{"compound": "In2GaF5", "space_group": "I4mm", "method": "r2SCAN+rVV10 shifted to the HSE06 gap", "refractive index at long wavelengths": 1.81, "electronic permittivity": 3.26, "refractive index at 589 nm": 1.89, "birefringence at long wavelengths": 0.064, "birefringence at 589 nm": 0.088, "Abbe number": 13}
{"compound": "Ag-Zn-Al compound Ag₅Zn₆Al", "space_group": "No. 71", "method": "r2SCAN", "nearest neighbours (Ag–Zn) [Å]": 2.73, "nearest neighbours (Zn–Al) [Å]": 2.75}
{"compound": "lead platinum fluoride Pb₂PtF₈", "space_group": "No. 12", "method": "r2SCAN", "electrons per atom (filled shells, Pb 6s)": 1.9, "band centre from the valence band top (filled shells, Pb 6s) [eV]": -4.63, "electrons per atom (filled shells, Pb 6p)": 0.6, "band centre from the valence band top (filled shells, Pb 6p) [eV]": -3.67, "electrons per atom (filled shells, Pt 5d)": 7.4, "band centre from the valence band top (filled shells, Pt 5d) [eV]": -3.25}
{"compound": "Ag-Ga-Al compound AgGa₃Al₆", "space_group": "No. 36", "method": "r2SCAN", "field gradient Vzz (Ag) [×10²¹ V/m²]": 4.40, "field gradient's asymmetry (Ag)": 0.18}